Computed values

1. monoclinic Hf2S7SeSn2 (space group Cm, no. 8), uniaxial strain ε = +3% along [001]: r2SCAN lattice constant a 12.82 Å, lattice constant b 7.362 Å, lattice constant c 7.580 Å, density 5.132 g/cm³, mean distance to the nearest neighbour 2.566 Å, shortest distance from S to its first shell of neighbours 2.521 Å
2. orthorhombic AuCoCuFe (space group Pmm2, no. 25): PBE lattice constant a 2.986 Å, lattice constant b 3.023 Å, lattice constant c 5.954 Å, density 11.59 g/cm³, mean distance to the nearest neighbour 2.526 Å, shortest distance from Au to its first shell of neighbours 2.683 Å
3. orthorhombic Ag6AlBi (space group Pmm2, no. 25): PBE lattice constant a 4.713 Å, lattice constant b 6.526 Å, lattice constant c 5.015 Å, density 9.508 g/cm³, mean distance to the nearest neighbour 2.884 Å, shortest distance from Al to its first shell of neighbours 2.870 Å
4. monoclinic Pt2Se3Te (space group P2/m, no. 10), (001)-plane biaxial strain: -1%: r2SCAN+D3(BJ) lattice constant a 6.537 Å, lattice constant b 3.777 Å, lattice constant c 10.67 Å, density 9.515 g/cm³, mean distance to the nearest neighbour 2.536 Å, shortest distance from Pt to its first shell of neighbours 2.500 Å
5. orthorhombic Cu3S2Se2Ta (space group Cmm2, no. 35), (001)-plane biaxial strain: +2%: PBEsol lattice constant a 7.826 Å, lattice constant b 8.093 Å, lattice constant c 5.479 Å, density 5.681 g/cm³, mean distance to the nearest neighbour 2.349 Å, shortest distance from Se to its first shell of neighbours 2.437 Å
6. Na3Cu5O4 (space group Cm), -1.6% biaxial strain in the (001) plane: PBEsol lattice constant a 5.636 Å, lattice constant b 5.945 Å, lattice constant c 9.719 Å, density 4.615 g/cm³, mean distance to the nearest neighbour 1.936 Å, shortest distance from O to its first shell of neighbours 1.780 Å
7. stannite-type CFTSe, uniaxial strain ε = -1.5% along [110]: PBEsol lattice constant a 5.632 Å, lattice constant c 11.19 Å, density 5.777 g/cm³, mean distance to the nearest neighbour 2.399 Å, shortest distance from Sn to its first shell of neighbours 2.629 Å, longest distance from Sn to its first shell of neighbours 2.639 Å; vs experiment: unstrained Cu2FeSnSe4 (tetragonal, I-42m): a = 5.704 Å, density 5.6 g/cm³
8. orthorhombic Ag3In3Sn2 (space group Pmm2, no. 25): r2SCAN lattice constant a 4.506 Å, lattice constant b 6.355 Å, lattice constant c 6.519 Å, density 8.055 g/cm³, mean distance to the nearest neighbour 2.904 Å, shortest distance from Ag to its first shell of neighbours 2.813 Å
9. rhombohedral MoTa (space group R-3m, no. 166), under 6 GPa: PBEsol lattice constant a 3.036 Å, lattice constant c 12.36 Å, density 13.98 g/cm³, mean distance to the nearest neighbour 2.705 Å, mean distance from the Ta site to its 12 nearest neighbours 2.871 Å
10. tetragonal strontium zirconium oxide (space group I4/mcm, no. 140), (001)-plane biaxial strain: +2.4%: PBEsol lattice constant a 5.882 Å, lattice constant c 8.237 Å, density 5.287 g/cm³, mean distance to the nearest neighbour 2.200 Å, shortest distance from Sr to its first shell of neighbours 2.634 Å, longest distance from Sr to its first shell of neighbours 2.941 Å; vs experiment: unstrained SrZrO3 (tetragonal perovskite, I4/mcm): density 5.3 g/cm³ (1173 K, theoretical density); unstrained SrZrO3 (tetragonal, I4/mcm): a = 5.85, c = 8.295 Å (high-temperature form, above 900 C)
11. orthorhombic O6PbSrTi2 (space group Imm2, no. 44): PBE lattice constant a 5.643 Å, lattice constant b 7.831 Å, lattice constant c 5.723 Å, density 6.389 g/cm³, mean distance to the nearest neighbour 2.013 Å, shortest distance from Pb to its first shell of neighbours 2.502 Å
12. monoclinic C5Sn6 (space group C2/m, no. 12): PBEsol lattice constant a 5.922 Å, lattice constant b 10.09 Å, lattice constant c 5.925 Å, density 7.742 g/cm³, mean distance to the nearest neighbour 2.349 Å, β of the conventional cell 110.6 °
13. rhombohedral C2HfN3Ta4 (space group R3m, no. 160), under 8 GPa: PBEsol lattice constant a 3.106 Å, density 15.10 g/cm³, mean distance to the nearest neighbour 2.180 Å, mean distance from the Ta site to its 6 nearest neighbours 2.192 Å
14. trigonal CdPbS2 (space group P3m1, no. 156), under 1 GPa: r2SCAN lattice constant a 4.161 Å, lattice constant c 7.811 Å, density 5.442 g/cm³, mean distance to the nearest neighbour 2.600 Å, shortest distance from S to its first shell of neighbours 2.524 Å, longest distance from S to its first shell of neighbours 2.756 Å
15. trigonal C3Mo3Sn2Zr2 (space group P3m1, no. 156), under 12 GPa: PBE lattice constant a 3.263 Å, lattice constant c 18.11 Å, density 7.397 g/cm³, mean distance to the nearest neighbour 2.241 Å, shortest distance from Zr to its first shell of neighbours 2.771 Å, longest distance from Zr to its first shell of neighbours 3.263 Å
16. orthorhombic N4TaW3 (space group Amm2, no. 38), (001)-plane biaxial strain: -1%: PBE lattice constant a 2.865 Å, lattice constant b 5.745 Å, lattice constant c 10.09 Å, density 15.77 g/cm³, mean distance to the nearest neighbour 2.195 Å, shortest distance from N to its first shell of neighbours 2.188 Å